formula  symmetry  system  method  average lattice thermal conductivity at 300 K (r2SCAN) [W/(m K)]  lattice contribution to the thermal conductivity along the least conducting axis at 300 K, calculated by solving the BTE with the r²SCAN functional [W/(m K)]  ratio of κ_L in the most conductive direction to that in the least conductive at 300 K (Boltzmann transport, r²SCAN)  average phonon linewidth-to-frequency ratio at 300 K from the Boltzmann transport equation with r2SCAN [%]  off-diagonal share of the lattice thermal conductivity at 300 K from r2SCAN Boltzmann transport [%]
ScBeON  P3m1  temperature: 300  Boltzmann equation in r2SCAN  6.3  5.22  1.64  6.0  7